[OFR2] cubic SrTiO3 (Pm-3m, cubic) (remark: doubtful): hole effective mass (harmonic mean over directions) = 1.140 m₀
[r2SCAN+D3(BJ)] monoclinic C4H12Cl2PtS2 (P21/c, monoclinic), at 1.5 GPa (remark: doubtful: two programs disagree under rVV10): hole effective mass (harmonic mean over directions) = 6.373 m₀
[mBJ] orthorhombic AgAu3Al4O8 (Imm2, orthorhombic) (remark: doubtful): hole effective mass (harmonic mean over directions) = 0.589 m₀
[HSE06] CsRbAgSb (P21/m) (remark: doubtful): hole effective mass (harmonic mean over directions) = 2.074 m₀
[r2SCAN] orthorhombic K2PdTe2 (Cmc21, orthorhombic) (remark: doubtful: two programs disagree under PBEsol): hole effective mass (harmonic mean over directions) = 1.503 m₀
[LDA] orthorhombic CO2 (Pnma, orthorhombic), at 0.5 GPa: hole effective mass (harmonic mean over directions) = 3.932 m₀
[LAK] monoclinic Pb3Ge5Se2Te6 (Cm, monoclinic), +1% uniaxial strain along [100], other dimensions held (remark: doubtful): hole effective mass (harmonic mean over directions) = 0.299 m₀
[LDA] monoclinic Tl4HClBr2 (P2/m, monoclinic): hole effective mass (harmonic mean over directions) = 0.378 m₀
[PBEsol] rhombohedral InGa6P3As4 (R3m, rhombohedral), +3% biaxial strain in the (0001) plane: hole effective mass (harmonic mean over directions) = 0.228 m₀, energy relative to the unstrained structure = 18.57 meV/atom, mean in-plane normal stress in the tension-positive convention = 4.331 GPa
[r2SCAN] orthorhombic NaSbO3 (Cmcm, orthorhombic) (remark: doubtful): hole effective mass (harmonic mean over directions) = 1.429 m₀
[r2SCAN+D3(BJ)] rhombohedral La2PbI2 (R-3m, rhombohedral), +1% biaxial strain in the (001) plane: hole effective mass (harmonic mean over directions) = 0.659 m₀, median of the optical transition energies = 2.111 eV, energy relative to the unstrained structure = 1.403 meV/atom, mean in-plane normal stress in the tension-positive convention = 0.555 GPa
[HSE06] orthorhombic BaAgNaSe2 (Cmme, orthorhombic) (remark: doubtful): hole effective mass (harmonic mean over directions) = 1.617 m₀
[rVV10] C18H8N4O2 (C2/m), at 2 GPa: hole effective mass (harmonic mean over directions) = 1.695 m₀
[LDA] C2H6Cl5TaTe (Cmc21): hole effective mass (harmonic mean over directions) = 1.704 m₀
[PBEsol] BiMoN3 (Ama2): hole effective mass (harmonic mean over directions) = 0.440 m₀
[PBEsol] cubic Zn6MnO8 (Fm-3m, cubic): hole effective mass (harmonic mean over directions) = 0.901 m₀, maximum spin magnetic moment on a single atom = 2.470 μB
[LDA] orthorhombic AgHgSI (Pmma, orthorhombic), +0.8% biaxial strain in the (001) plane: hole effective mass (harmonic mean over directions) = 1.209 m₀
[r2SCAN] monoclinic Zn4SiGeO8 (C2/m, monoclinic) (remark: doubtful): hole effective mass (harmonic mean over directions) = 2.549 m₀
[optB88-vdW] trigonal W2Mo2Se3Te5 (P3m1, trigonal), -1.5% biaxial strain in the (0001) plane (remark: doubtful): hole effective mass (harmonic mean over directions) = 0.742 m₀
[r2SCAN] orthorhombic Ta2MoO8 (Cmm2, orthorhombic), +6.75% shear strain between [010] and [001] (remark: doubtful: the cells may differ in a second way, such as a distortion that only some of them made, so their differences needn't come from the stated change): hole effective mass (harmonic mean over directions) = 2.333 m₀, energy relative to the unstrained structure = 10.39 meV/atom
[PBEsol+D3(BJ)] rhombohedral Ca3SiN3 (R-3, rhombohedral), on the lattice of Sr3SiN3: hole effective mass (harmonic mean over directions) = 0.716 m₀
[r2SCAN+D3(BJ)] C20H16Cl4Cu4P4 (P-1) (remark: doubtful): hole effective mass (harmonic mean over directions) = 5.833 m₀
[rVV10] triclinic C14H12N2O4 (P-1, triclinic) (remark: doubtful): hole effective mass (harmonic mean over directions) = 3.995 m₀
[PBEsol] ZnSb2O6 (C2/m), on the lattice of ZnV2O6 (remark: doubtful): hole effective mass (harmonic mean over directions) = 1.248 m₀
[TASK] Mg2MoO5 (Cmcm), at 10 GPa: hole effective mass (harmonic mean over directions) = 1.611 m₀
[rSCAN] orthorhombic SnBr2 (Pnma, orthorhombic), +3% uniaxial strain along [001]: hole effective mass (harmonic mean over directions) = 1.585 m₀
[EV93] trigonal Al6Se5S (P3m1, trigonal), +1.5% biaxial strain in the (0001) plane: hole effective mass (harmonic mean over directions) = 0.668 m₀
[r2SCAN+rVV10] orthorhombic PbCdSe2 (Pmmn, orthorhombic) (remark: doubtful): hole effective mass (harmonic mean over directions) = 0.239 m₀
[PBEsol] Cd5MgS5Se (Cm): hole effective mass (harmonic mean over directions) = 0.385 m₀
[vdW-DF3-opt2] orthorhombic Na3LiS4 (Amm2, orthorhombic): hole effective mass (harmonic mean over directions) = 2.348 m₀
[PBEsol] Bi2WO6 (Aea2), -4.5% biaxial strain in the (001) plane (remark: doubtful): hole effective mass (harmonic mean over directions) = 2.781 m₀
[vdW-DF2] tetragonal CuYS2 (P-4m2, tetragonal): hole effective mass (harmonic mean over directions) = 1.585 m₀